First-principles data

| Compound | Space group | Case | Theory | Remark | Principal component of A(¹⁷O) with the smallest absolute value [MHz] | Intermediate-magnitude principal value of the ¹⁷O hyperfine tensor [MHz] | ¹⁷O principal hyperfine coupling constant (largest in magnitude) [MHz] | Core-polarisation term of the isotropic ¹⁷O HFCC [MHz] |
|---|---|---|---|---|---|---|---|---|
| α-quartz SiO2 | - | point defect Ag_Si, charge -2, spin 1/2, about C2 symmetry, nucleus: O with 2 Si at 1.62 to 1.65 Å, 4.43 Å from the atom with the most spin, mean of 2 alike | hybrid DFT (HSE06) | - | -0.02 | -0.09 | -5.24 | 1.32 |
| α-Al2O3 | No. 167 | point defect Va_Al, charge +2, spin 3/2, about C1 symmetry, nucleus: O with 4 Al at 1.86 to 1.98 Å, 2.3 Å from the atom with the most spin | hybrid DFT (HSE06) | a lower, rearranged state exists; the state is in doubt | -1.95 | -2.03 | -23.7 | 5.91 |
| monoclinic ZrO2 | - | (Va_O–Va_O) defect complex, charge -1, spin 1/2, on the O site with 4 Zr at a mean 2.21 Å and the O site with 4 Zr at a mean 2.21 Å, about Ci symmetry, nucleus: O with 3 Zr at 2.05 to 2.15 Å, 3.69 Å from the atom with the most spin, mean of 2 alike | hybrid DFT (HSE06) | - | -2.38 | -2.42 | -3.90 | 0.17 |
| ferroelectric orthorhombic HfO2 | - | point defect Va_Hf, charge -3, spin 1/2, about C1 symmetry, nucleus: O with 4 Hf at 2.16 to 2.27 Å and 1 O at 2.20 Å, 2.2 Å from the atom with the most spin | hybrid DFT (HSE06) | this charge is never the stable one; the electron may be partly the host's own | -24.0 | -24.2 | -113 | 24.9 |
| monoclinic ZnGaInO4 | No. 10 | point defect Os_Ga, Ga and Zn ordered in rows, charge +3, spin 1, about Cs symmetry, nucleus: O with 1 Os at 1.89 Å and 3 In at 2.30 to 2.39 Å, 1.89 Å from the atom with the most spin | hybrid DFT (HSE06) | - | 8.78 | -13.0 | -14.8 | 11.2 |
| zircon-type HfSiO4 | - | point defect N_O, charge +2, spin 1/2, about C1 symmetry, nucleus: O with 1 N at 1.41 Å, 1 Si at 1.77 Å and 2 Hf at 2.46 to 2.49 Å, 1.41 Å from the atom with the most spin | hybrid DFT (HSE06) | a lower, rearranged state exists | 1.13 | -3.45 | -44.0 | 8.25 |
| sinoite (Si2N2O) | - | (Va_Si–O_N) defect complex, charge -2, spin 1/2, about C1 symmetry, nucleus: O with 2 Si at 1.63 to 1.67 Å, 2.63 Å from the atom with the most spin | hybrid DFT (HSE06) | - | -0.03 | -0.17 | -6.34 | 1.37 |
| monoclinic ZrHfO4 | No. 7 | (Va_O–N_O) defect complex, polar orthorhombic phase, Hf and Zr in alternate (001) planes, charge 0, spin 1/2, on the O site with 1 Hf and 2 Zr at a mean 2.11 Å and the O site with 2 Hf and 2 Zr at a mean 2.19 Å, about C1 symmetry, nucleus: O with 2 Hf at 2.04 to 2.13 Å and 1 Zr at 2.16 Å, 3.19 Å from the atom with the most spin | hybrid DFT (HSE06) | - | -8.70 | -8.81 | -20.4 | 2.86 |
| hexagonal La2O3 | No. 164 | point defect Va_O, charge -1, spin 1/2, on the O site with 6 La at a mean 2.73 Å, about C3v symmetry, nucleus: O with 4 La at 2.31 to 2.42 Å, 2.42 Å from the atom with the most spin, mean of 3 alike | hybrid DFT (HSE06) | this charge is never the stable one; the defect's images may have set the spin's place | 1.12 | 1.18 | -9.28 | 2.37 |
| bixbyite In2O3 | No. 206 | point defect Li_In, charge -1, spin 1/2, on the In site with 6 O at a mean 2.19 Å, about C1 symmetry, nucleus: O with 3 In at 2.17 to 2.28 Å, with the most spin | hybrid DFT (HSE06) | this charge is never the stable one | 78.0 | 78.6 | -304 | 110 |
| anatase TiO2 | No. 141 | point defect Al_Ti, charge +1, spin 1, about Cs symmetry, nucleus: O with 1 Al at 1.87 Å and 2 Ti at 1.88 to 2.04 Å, 2.65 Å from the atom with the most spin, mean of 2 alike | hybrid DFT (HSE06) | a lower, rearranged state exists | -1.34 | -3.05 | -12.0 | 3.25 |
| beta-Ga2O3 | - | (N_O–F_O) defect complex, charge +1, spin 1/2, on the O site with 3 Ga at a mean 1.91 Å and the O site with 3 Ga at a mean 1.87 Å, about C1 symmetry, nucleus: O with 3 Ga at 1.84 to 1.97 Å, 2.69 Å from the atom with the most spin | hybrid DFT (HSE06) | - | -10.8 | -10.8 | -37.6 | 7.27 |